r2SCAN gives alpha-H2O4U (under biaxial strain of +2% in the (100) plane) a static permittivity of 9.3.

r2SCAN predicts that HgS4SnTl2 (C2) has an energy of formation of -0.43 eV/atom.